DFT results

Crystal, Space group, System, Functional, Remark, Result
a-HfO2-coated a-Al2O3, -, Hf atom (bonded to 7 O at 1.99 to 2.50 Å; 2.9 Å from the defect's centre; 1.0 Å into the amorphous HfO2 from the interface) at interstitial H (charge +1; 0.6 Å into the amorphous HfO2 from the interface) in a stack, PBEsol ΔSCF on HSE06 geometries, atoms' shifts narrowly missed their lab check; one small model of the interface; includes a wider rearrangement of the stack; the frozen core made Hf's shifts 21% too large in test molecules, Hf 4f core-level shift with respect to the mean binding energy in the interior of a-HfO2 without the defect 0.59 eV; initial-state Hf 4f CLS vs. the mean line of the defect-free a-HfO2 interior 0.52 eV; core-hole screening part of the hafnium 4f XPS peak shift from the mean position inside the defect-free amorphous HfO2 layer 0.07 eV
anatase TiO2, I41/amd, "Mg_Ti defect, net spin 1 μB at charge +1 and 0 μB at charge 0", HSE06, the same atoms are lower as another defect; from an extrapolated curve; such values missed their lab check, "relaxation energy in charge state +1, from the equilibrium geometry of charge state 0 1.26 eV; S (q = +1, from the q = 0 geometry) 29"
bare rutile GeO2(110), -, "ordered monolayer of the carboxylic acid C19H38O2 (R-COOH → RCOO* + H*, R = octadecyl, H* on a surface anion)", optB88-vdW on rev-vdW-DF2 geometries, "not checked against measurements; sensitive to the slab's thickness; a small difference, which magnifies errors", differential reaction energy per molecule from 2.80 to 3.74 molecules/nm² (negative = favorable) -4.2 eV; differential reaction energy per molecule from 3.74 to 4.20 molecules/nm² (negative = favorable) -2.0 eV
OH-terminated m-ZrO2(-111) (4.5 bridging OH nm⁻²), -, "C atom (bonded to 2 H, C and I) of intact adsorbed EtI, coverage 0.75 per nm²", PBEsol ΔSCF on r2SCAN+rVV10 geometries, "its lab check passed, but had no case like this", BE(C 1s) relative to E_vac of the surface prior to adsorption (single-line experimental calibration) 290.62 eV
amorphous In-Zn oxide (In:Zn = 5:1), -, "mean spectrum of 8 random O atoms, defect-free, quenched sample 5, 1 eV broadening, energy scale calibrated to ZnO's measured peak", LAK with a full core hole on r2SCAN geometries, not checked against measurements; a learned potential made the glass, O K-edge absorption cross section at the 1st of 2 peaks 0.92 Mb; O K-edge absorption cross section at the 2nd of 2 peaks 0.61 Mb
cubic diamond (C), -, "H_i–As_C pair, net spin 0 μB at charge +2 and 1 μB at charge +1", r2SCAN, "the pair isn't bound at some charges; from an extrapolated curve; such barriers missed their lab check, and real ones can be far lower", "Eb,n (classical, CC diagram, q = +2 before capture) 0.70 eV"
Si vacancy close to the interface between pseudomorphic Si and the underlying Si0.75Ge0.25(001), -, "7.4 Å into the Si from interface 1, at a site bonded to 4 Si", r2SCAN, one site in one model; shallow levels aren't counted, charge state with minimum formation energy at the Si0.75Ge0.25 VBM 0.00 e; stable defect charge state at EF = EC of Si0.75Ge0.25 -2 e
the aqueous cleavage of the Si-Cl bond of Si(SiH3)3-Cl (a cluster model of silicon after a halogen's etch) by HF2⁻, -, "no further explicit waters, etchant at 1 mol/L, associative path", ωB97M-V/C-PCM//B3LYP-D4, "this method missed its lab check; with so few waters the separated reactants lie too high, so the etchant seems too reactive", "complexation free energy at 25 °C (reactant complex minus separated reactants) 25.5 kJ/mol; relative Gibbs energy of the intermediate adduct (25 °C, separated reactants taken as zero) -28.8 kJ/mol; G(product complex) − G(separated reactants) at 25 °C -41.2 kJ/mol"